First-principles data

When Hf2Ti3Co8In3 in Pm-3m is calculated with r2SCAN, the theoretical density is 9.46 g/cm³, the energy above the lowest-energy combination of other phases is 37 meV per atom, the cohesive energy (E_coh) is 4.78 eV atom⁻¹ and the density of states at the Fermi energy is 0.30 per eV per atom.
When orthorhombic Mg2IrO4 in Imma, orthorhombic (no spin) is calculated with r2SCAN, the theoretical density is 6.59 g/cm³, the cohesive energy (E_coh) is 5.14 eV atom⁻¹ and the density of states at the Fermi energy is 0.65 per eV per atom.
We ran r2SCAN+rVV10 on MgAl2Se4 in I-4 and found that its theoretical density is 3.72 g/cm³, its energy above the lowest-energy combination of other phases is -20 meV per atom and its cohesive energy (E_coh) is 4.02 eV atom⁻¹.
When orthorhombic La3Ni in Cmcm, orthorhombic is calculated with r2SCAN, the theoretical density is 6.32 g/cm³, the cohesive energy (E_coh) is 4.24 eV atom⁻¹ and the density of states at the Fermi energy is 0.775 per eV per atom.
When monoclinic YRu3P4 in Pc, monoclinic is calculated with r2SCAN+rVV10, the theoretical density is 6.80 g/cm³, the energy above the lowest-energy combination of other phases is 180 meV per atom, the cohesive energy (E_coh) is 5.62 eV atom⁻¹ and the density of states at the Fermi energy is 0.34 per eV per atom.
We ran r2SCAN on triclinic InNbO3 in P-1, triclinic and found that its theoretical density is 4.98 g/cm³, its energy above the lowest-energy combination of other phases is 99 meV per atom and its cohesive energy (E_coh) is 5.73 eV atom⁻¹.
When monoclinic NaLiHgGe in P21/m, monoclinic is calculated with r2SCAN+rVV10, the theoretical density is 5.70 g/cm³, the energy above the lowest-energy combination of other phases is 111 meV per atom, the cohesive energy (E_coh) is 2.07 eV atom⁻¹ and the density of states at the Fermi energy is 0.16 per eV per atom.
When CsFe4S8 in P1 is calculated with r2SCAN, the theoretical density is 2.75 g/cm³, the cohesive energy (E_coh) is 3.80 eV atom⁻¹ and the density of states at the Fermi energy is 0.343 per eV per atom.
We ran r2SCAN on inverse Heusler Mn2CoSi in F-43m and found that its theoretical density is 7.30 g/cm³, its cohesive energy (E_coh) is 4.28 eV atom⁻¹ and its density of states at the Fermi energy is 0.456 per eV per atom.
We ran r2SCAN+U on monoclinic CrVF8 in P21/c, monoclinic and found that its theoretical density is 3.13 g/cm³ and its energy above the lowest-energy combination of other phases is 3 meV per atom.
We ran r2SCAN on ZnInHfN3 in Cc and found that its theoretical density is 7.85 g/cm³, its energy above the lowest-energy combination of other phases is 65 meV per atom and its cohesive energy (E_coh) is 4.85 eV atom⁻¹.
When tetragonal NaAlBi2 in P-421m, tetragonal (no spin) is calculated with r2SCAN+rVV10, the theoretical density is 5.48 g/cm³ and the cohesive energy (E_coh) is 2.60 eV atom⁻¹.
When cubic YPtAuZn in F-43m, cubic is calculated with r2SCAN+rVV10, the theoretical density is 12.33 g/cm³, the energy above the lowest-energy combination of other phases is 155 meV per atom, the cohesive energy (E_coh) is 4.73 eV atom⁻¹ and the density of states at the Fermi energy is 0.43 per eV per atom.
When orthorhombic BaB3C2N in Pmma, orthorhombic is calculated with r2SCAN, the theoretical density is 3.75 g/cm³, the energy above the lowest-energy combination of other phases is 183 meV per atom, the cohesive energy (E_coh) is 6.27 eV atom⁻¹ and the density of states at the Fermi energy is 0.06 per eV per atom.
We ran r2SCAN+U on Sr2YCoO5 in P21/c and found that its theoretical density is 5.01 g/cm³ and its energy above the lowest-energy combination of other phases is 43 meV per atom.
We ran r2SCAN on orthorhombic Sr2MoO5 in Pnma, orthorhombic and found that its theoretical density is 5.37 g/cm³, its energy above the lowest-energy combination of other phases is 11 meV per atom and its cohesive energy (E_coh) is 5.75 eV atom⁻¹.